Simulation summary

a shorted capacitor of polar (Pca21) Hf0.5Zr0.5O2 (111) between Ru(0001) electrodes, 6 cation planes thick, ordered alloy, hcp Ru strained to fit the film, abrupt single-domain model, polarization counted from cubic fluorite, with Zr in place of all the outermost cations at its top interface, polarized toward the top interface | PBEsol on r2SCAN+rVV10 geometries (remark: not checked against measurements) | ΔΦBn (top interface, vs. stoichiometric interface) 0.07 eV
TiN/Al0.67Sc0.33N/TiN stack in short circuit ((0001)-oriented wurtzite film, Ti-terminated (111) electrodes), 8 cation planes thick, ordered alloy with zigzag chains of the rarer cation, rock-salt TiN strained to fit the film, abrupt single-domain model, with 1/3 N removed and 1/3 O added for each outermost cation at its top interface, polarized away from the top interface | TASK on r2SCAN+rVV10 geometries (remark: not checked against measurements; the electrode is strained by up to 5.6%) | ΔΦBn (top interface, vs. stoichiometric interface) -0.35 eV
short-circuited Ru(0001)/ZrO2(111)/Ru(0001) capacitor with a polar Pca2_1 film, 6 cation planes thick, hcp Ru strained to fit the film, abrupt single-domain model, polarization counted from cubic fluorite, with 1/2 O added and 1/2 H added for each outermost cation at its top interface, polarized toward the top interface | r2SCAN+rVV10 (remark: not checked against measurements) | ΔΦBn (top interface, vs. stoichiometric interface) 0.46 eV
(001)-oriented polar orthorhombic ZrO2 (space group Pca2_1) between short-circuited titanium-terminated TiN(111) electrodes, 8 cation planes thick, rock-salt TiN strained to fit the film, abrupt single-domain model, polarization counted from cubic fluorite, with 1/2 N added for each outermost cation at its top interface, polarized away from the top interface | RPBE on r2SCAN+rVV10 geometries (remark: not checked against measurements; a band edge is near the Fermi level in r2SCAN+rVV10, so carriers may spill into the film; electrons in the film probably pin an interface's barrier; a band edge is near the Fermi level in r2SCAN+rVV10, so carriers may spill into the film in the reference capacitor; electrons in the film probably pin an interface's barrier in the reference capacitor) | ΔΦBn (top interface, vs. stoichiometric interface) 0.10 eV
a shorted capacitor of polar (Pca21) Hf0.5Zr0.5O2 (001) between Ti-ended TiN(111) electrodes, 8 cation planes thick, ordered alloy, rock-salt TiN strained to fit the film, abrupt single-domain model, polarization counted from cubic fluorite, with 1/2 F added for each outermost cation at its top interface, polarized toward the top interface | TASK on r2SCAN+rVV10 geometries (remark: not checked against measurements; sensitive to spin; the reference film became distorted at an interface) | ΔΦBn (top interface, vs. stoichiometric interface) 0.49 eV
polar tetragonal (P4mm) BaTiO3(001) slab between the (001) faces of two short-circuited platinum electrodes, BaO-terminated, 17 cation planes thick, fcc Pt electrodes lattice-matched to the film, sharp monodomain model, top interface's terminal cations fully replaced by Pb, P pointing down, away from the top interface | LDA on r2SCAN+rVV10 geometries (remark: not checked against measurements) | ΔΦBn (top interface, vs. stoichiometric interface) 0.21 eV
short-circuited Ru(0001)/wurtzite Al0.67Sc0.33N(0001)/Ru(0001) capacitor, 8 cation planes thick, ordered alloy with zigzag chains of the rarer cation, hcp Ru strained to fit the film, abrupt single-domain model, with 1 N added for each outermost cation at its top interface, polarized away from the top interface | RPBE on r2SCAN+rVV10 geometries (remark: not checked against measurements) | ΔΦBn (top interface, vs. stoichiometric interface) 0.94 eV
a shorted capacitor of polar (Pca21) Hf0.5Zr0.5O2 (001) between W(110) electrodes, 8 cation planes thick, ordered alloy, bcc W strained to fit the film, abrupt single-domain model, polarization counted from cubic fluorite, with La in place of all the outermost cations and 1/2 O removed for each outermost cation at its top interface, polarized away from the top interface | LDA on r2SCAN+rVV10 geometries (remark: not checked against measurements) | ΔΦBn (top interface, vs. stoichiometric interface) 0.67 eV
a shorted capacitor of polar (Pca21) HfO2 (001) between Mo(110) electrodes, 8 cation planes thick, bcc Mo strained to fit the film, abrupt single-domain model, polarization counted from cubic fluorite, with 1/2 O removed for each outermost cation at its top interface, polarized away from the top interface | PBEsol on r2SCAN+rVV10 geometries (remark: not checked against measurements) | ΔΦBn (top interface, vs. stoichiometric interface) -0.21 eV